Q: What does DFT-r2SCAN give for a gallium-for-hafnium substitution (Ga(Hf)) in ZrHfO4 (P-1) (ordered phase of the alloy)?
A: The Q_Bader(Ga), q = +1 is 2.00 e.